DFT results

α-quartz SiO2(0001) with 9.7 F per nm², recoil ejection of SiF2 from the surface, SiF2 launched as a whole with 17.83 eV along the outward normal, its Si having 2 bonds to surface O and lying 1.29 Å below the outermost atom, 1.44 nm² surface cell, T = 0 K, single trajectory; r2SCAN molecular dynamics (remark: may be off, as the trajectory didn't conserve energy well); SiF2 restoring force (t = 7.5 fs): 8.28 eV/Å; SiF2 restoring force (t = 16.46 fs): 9.39 eV/Å; SiF2 restoring force (t = 26.15 fs): 9.30 eV/Å; SiF2 restoring force (t = 42.21 fs): 6.28 eV/Å; SiF2 restoring force (t = 79.44 fs): -1.04 eV/Å; SiF2 restoring force (t = 157.06 fs): -1.02 eV/Å